First-principles data

When Au1 Ca6 N2 Si1 in No. 225 is calculated with PBEsol, the formation energy per atom is -0.75 eV per atom.

We ran PBE on Hf1 O6 Sr2 Zr1 in No. 99 and found that its mean atomic volume is 14.5 Å³/atom.

We ran RPBE on YNbO4 in P4/nbm (remark: doubtful) and found that its hole effective mass (harmonic mean over directions) is 5.545 mₑ.

When Ca3 Se4 V1 in No. 221 is calculated with PBEsol, the formation energy per atom is -1.53 eV per atom.

When Cd1 S5 Zn4 in No. 119 is calculated with PET-MAD-S 1.6 (machine-learned potential), the formation energy per atom is -0.98 eV per atom.

We ran MACE-MPA-0 (machine-learned potential) on Se1 Te2 Zn3 in No. 21 and found that its formation energy per atom is -0.55 eV per atom.

When Cd4 S1 Se5 Zn2 in No. 156 is calculated with PBEsol, the calculated E_gap is 0.60 eV.

When Fe1 Mo1 Pt2 in No. 47 is calculated with WC (remark: doubtful: it includes the strain energy of another functional's geometry), the formation energy per atom is -0.24 eV per atom.

When C2 Si1 Ti1 in No. 160 (+2% [0001] uniaxial strain, lateral dimensions fixed) is calculated with PET-OMat-S (machine-learned potential) (remark: without LO-TO splitting), the ω_max(Γ) is 706 cm-1.

We ran MACE-MPA-0 (machine-learned potential) on a sheet of MoS2 (-0.5% uniaxial strain along a shortest lattice vector) and found that its lowest Γ-point phonon frequency excluding acoustic modes (imaginary reported as negative) is 255.0 cm-1.

When Ge4 S1 Se3 in No. 6 (uniaxial strain ε = -0.5% along [001]) is calculated with rev-vdW-DF2, the maximum first-shell bond length around selenium is 2.603 angstrom and the mean lateral strain ε_lat is 0.072 %.

When Zn2SbI in P-6m2 is calculated with revPBE, the mean atomic volume is 27.4 Å³/atom.